Calculated properties

| Formula | Symmetry | Functional | Result |
|---|---|---|---|
| CuMgVO4 | Cmcm | r2SCAN0 | calculated minimum direct energy gap 3.97 eV; theoretical density 4.43 g/cc; energy relative to competing phases 73 meV atom⁻¹ |
| K2Cd2Ge2O7 | P-31m | PBE0 | calculated minimum direct energy gap 4.68 eV; calculated band gap including spin-orbit coupling 4.38 eV; theoretical density 5.08 g/cc; energy relative to competing phases 11 meV atom⁻¹ |
| InAlSb2 | P-4m2 | hybrid DFT (HSE06) | calculated minimum direct energy gap 1.27 eV |
| Ba3Si4P6 | P21/m | hybrid DFT (HSE06) | calculated minimum direct energy gap 1.06 eV |
| Ga3BN4 | Pmn21 | hybrid DFT (HSE06) | calculated minimum direct energy gap 4.03 eV |
| Bi2OF4 | C2/c | hybrid DFT (HSE06) | calculated minimum direct energy gap 5.80 eV |
| Ba3Zr2O7 | I4/mmm | r2SCANh | calculated minimum direct energy gap 4.70 eV; calculated band gap including spin-orbit coupling 4.57 eV; theoretical density 6.11 g/cc; energy relative to competing phases -1 meV atom⁻¹ |
| Ag2MgSiTe4 | I-42m | hybrid DFT (HSE06) | calculated minimum direct energy gap 1.43 eV |